formula	space group	method	result
NaBa2VO6	#140	an optimally tuned hybrid (PBE-based, with a spin-orbit correction)	calculated smallest vertical gap minus fundamental gap at the optimally tuned hybrid level 0.04 eV
CoFeP	#62	r2SCAN	volume per atom 11 Å^3/atom
GaLiCs2F6	#164	r2SCAN	magnetic moment 0.0 Bohr magnetons per atom
Sn2V3Se2	#166	a learned potential, on a structure that the potential relaxed and DFT didn't	mean atomic volume of the structure optimised with a machine-learned potential and not with DFT 18.47 Å^3/atom; energy of formation ΔE_f from a machine-learned interatomic potential at the geometry optimized with that potential rather than DFT -0.424 eV atom⁻¹; MLP-predicted formation energy with respect to competing phases for a structure relaxed by the MLP only, without DFT 106 meV atom⁻¹